{"compound": "Mg2Pt3Sn2", "space_group": "R3m, no. 160", "method": "the RPA on formation and cohesion (on r2SCAN's orbitals)", "remark": "from white Sn", "E_f (RPA) [eV per atom]": -0.72}
{"compound": "As5Ba8H", "space_group": "I-4, no. 82", "method": "the RPA on formation and cohesion (on r2SCAN's orbitals)", "remark": "from grey As", "E_f (RPA) [eV per atom]": -1.21}
{"compound": "BPSi2", "space_group": "I-42d, no. 122", "method": "the RPA on formation and cohesion (on r2SCAN's orbitals)", "E_f (RPA) [eV per atom]": -0.22, "RPA atomization energy per atom [eV per atom]": 4.68}
{"compound": "In3Pt2", "space_group": "P-3m1, no. 164", "method": "the RPA on formation and cohesion (on r2SCAN's orbitals)", "remark": "from fcc In", "E_f (RPA) [eV per atom]": -0.567}
{"compound": "scheelite-type CaMoO4", "space_group": "I41/a, no. 88", "method": "the RPA on formation and cohesion (on r2SCAN's orbitals)", "E_f (RPA) [eV per atom]": -2.63, "RPA atomization energy per atom [eV per atom]": 5.58, "measured": "formation enthalpy = -1541.4 kJ/mol (single crystal, 298 K)"}
{"compound": "La3SSb2", "space_group": "P-3m1, no. 164", "method": "the RPA on formation and cohesion (on r2SCAN's orbitals)", "E_f (RPA) [eV per atom]": -1.66}
{"compound": "perovskite BiInO3", "space_group": "Pna21, no. 33", "method": "the RPA on formation and cohesion (on r2SCAN's orbitals)", "remark": "from fcc In", "E_f (RPA) [eV per atom]": -1.56}
{"compound": "AsSc5Se4", "space_group": "Immm, no. 71", "method": "the RPA on formation and cohesion (on r2SCAN's orbitals)", "remark": "from grey As", "E_f (RPA) [eV per atom]": -1.72}